Simulation summary

Within ωB97M-V/C-PCM//B3LYP-D4, the transformation of NH₂OH plus Ge(GeH₃)₄ into Ge(GeH₃)₃(ONH₂) plus GeH₄ under aqueous conditions (undissociated molecules at 1 mol/L in pure water, no explicit solvent) (remark: checked against only a few measurements) is found to have a Gibbs energy of reaction at 25 °C of 28.2 kJ/mol.
the transformation of H₂O plus Zr(OH)₃(OSiF₃) into SiF₃(OH) plus Zr(OH)₄ under aqueous conditions (undissociated molecules at 1 mol/L in pure water, no explicit solvent) was studied in LC-ωPBE-D3(BJ)/SMD//B3LYP-D4 (remark: checked against only a few measurements), where its Gibbs energy of reaction at 25 °C equals 28.2 kJ/mol.
Within ωB97M-V/SMD//B3LYP-D4, the reaction H₃PO₄ + Si(OH)(GeH₃)₃ → H₂O + Si(GeH₃)₃(OP(O)(OH)₂) in water (undissociated molecules at 1 mol/L in pure water, no explicit solvent) (remark: checked against only a few measurements) is found to have a Gibbs energy of reaction at 25 °C of 1.7 kJ/mol and an electronic energy of reaction of -21.6 kJ/mol.
Within PBE0-D3(BJ)/SMD//B3LYP-D4, the reaction HCl + Sc(OH)₂(NHScCl₂(H₂O))(H₂O) → Sc(OH)₂(NH₂)(H₂O) + ScCl₃(H₂O) in water (undissociated molecules at 1 mol/L in pure water, no explicit solvent) (remark: checked against only a few measurements) is found to have a Gibbs energy of reaction at 25 °C of -85.4 kJ/mol.
Within r2SCAN-D4/SMD//B3LYP-D4, the transformation of HF plus Si(OH)₃(SiH₂PH₂) into SiF(OH)₃ plus SiH₃(PH₂) under aqueous conditions (undissociated molecules at 1 mol/L in pure water, no explicit solvent) (remark: checked against only a few measurements; the continuum hydrates HF too weakly) is found to have a Gibbs energy of reaction at 25 °C of -157.1 kJ/mol.
Within DLPNO-CCSD(T)/CBS//B3LYP-D4 plus ωB97M-V/SMD solvation, the transformation of CH₃C(O)OOH plus SiF₃(SbH₂) into CH₃COOH plus SiF₃(OSbH₂) under aqueous conditions (undissociated molecules at 1 mol/L in pure water, no explicit solvent) (remark: checked against only a few measurements) is found to have a Gibbs energy of reaction at 25 °C of -446.0 kJ/mol.
the transformation of NH₂OH plus Si(SiH₃)₄ into Si(ONH₂)(SiH₃)₃ plus SiH₄ under aqueous conditions (undissociated molecules at 1 mol/L in pure water, no explicit solvent) was studied in LC-ωPBE-D3(BJ)/SMD//B3LYP-D4 (remark: checked against only a few measurements), where its Gibbs energy of reaction at 25 °C equals -26.8 kJ/mol.
the aqueous reaction HCl + HfF3(NH2) → NH3 + HfF3Cl (undissociated molecules at 1 mol/L in pure water, no explicit solvent) was studied in ωB97M-V/SMD//B3LYP-D4 (remark: checked against only a few measurements), where its Gibbs energy of reaction at 25 °C equals -85.4 kJ/mol and its electronic energy of reaction equals -95.5 kJ/mol.
Within r2SCAN-D4/SMD//B3LYP-D4, the reaction H₃PO₄ + Sn(OH)₃(OSnF₂(OH)) → SnF₂(OH)(OP(O)(OH)₂) + Sn(OH)₄ in aqueous solution (undissociated molecules at 1 mol/L in pure water, no explicit solvent) (remark: checked against only a few measurements) is found to have a Gibbs energy of reaction at 25 °C of -5.0 kJ/mol.
Within r2SCAN-D4/SMD//B3LYP-D4, the transformation of HOCl plus Ge(OH)(SiH₃)₃ into HCl plus Ge(OH)(SiH₃)₂(OSiH₃) under aqueous conditions (undissociated molecules at 1 mol/L in pure water, no explicit solvent) (remark: checked against only a few measurements) is found to have a Gibbs energy of reaction at 25 °C of -348.9 kJ/mol.
Within LC-ωPBE-D3(BJ)/SMD//B3LYP-D4, the reaction SiF₃(OSiF₃) + H₃PO₄ → SiF₃(OP(O)(OH)₂) + SiF₃(OH) in aqueous solution (undissociated molecules at 1 mol/L in pure water, no explicit solvent) (remark: checked against only a few measurements) is found to have a Gibbs energy of reaction at 25 °C of 9.1 kJ/mol.
the aqueous reaction H2O + [SiF3(OAl(OH)3)]⁻ → SiF3(OH) + [Al(OH)4]⁻ (undissociated molecules at 1 mol/L in pure water, no explicit solvent) was studied in LC-ωPBE-D3(BJ)/SMD//B3LYP-D4 (remark: checked against only a few measurements), where its Gibbs energy of reaction at 25 °C equals 42.9 kJ/mol.